Calculated properties

Sr2CuO4 [I4/mmm], at 8 GPa; SCAN+rVV10; density of states within about 0.2 eV of the Fermi level 0.251 states/eV per atom
B4P2AsSb [Pmm2]; DFT-PBEsol (remark: doubtful); static permittivity 10.7